Simulation summary

formula & symmetry & case & functional & remark & result & lab value \\
\hline
BaSc$_{2}$Y intermetallic & P4/mmm & - & HSE06 & - & volume 35.0 Å³ per atom & - \\
dititanium carbide & P$\bar{3}$m1 & - & r²SCAN & - & resistivity times mean free path, ρλ (along c) 24.52 10⁻¹⁶ Ω m² & - \\
Zr$_{3}$PdPt$_{2}$Zn$_{3}$In$_{3}$ & Imm2 & at 5 GPa & PET-OMAD-S (machine-learned potential) & - & volume 16.9 Å³ per atom & - \\
potassium thallium indium bromide K$_{2}$Tl$_{3}$InBr$_{6}$ & C2 & - & r2SCAN+SOC & - & volume 36.6 Å³ per atom & - \\
Na$_{2}$HgBr$_{2}$I$_{2}$ & P1 & lattice parameters set to Ag$_{2}$HgBr$_{2}$I$_{2}$ values & HSE06 & - & calculated band gap 3.23 eV & - \\
calcium gallium aluminum sulfide CaGaAlS$_{4}$ & Cmcm & - & TM & doubtful: the cell isn't fully relaxed & formation energy -1.29 eV per atom & - \\
calcium tin arsenide CaSn$_{2}$As & P4/mmm & lattice parameters set to CaSn$_{2}$Sb values & r²SCAN & - & lowest optical phonon at the zone centre (negative if imaginary) -49.47 cm⁻¹ & - \\
gallium(III) sulfide & Pbcn & - & evGW0@r2SCAN & - & calculated band gap 1.71 eV & Ga2S3 (Cc): band gap = 3.2 eV \\